Compound	Symmetry	Case	Theory	Remark	Maximum site-projected spin moment [μB]
Rb2AgFeF6	Fm-3m	Hg substituting for Ag, 1 in 4	revTPSS	not the ground state	4.127